Within optB88-vdW//r2SCAN+rVV10, the reaction HfCl4 → HfCl3* + Cl* at a full inhibitor layer of HCOOH (bound by HCOOH + OH* → CHO2* + H2O; 6.7 per nm²) on amorphous HfO₂ film surface with an areal OH density of 6.7/nm² (cell footprint 1.19 nm²) (remark: not checked against measurements; one patch of a glass that a learned potential made; other bonds change too) is found to have a reaction energy (from the separated reactants to the adsorbed products) of 0.24 eV.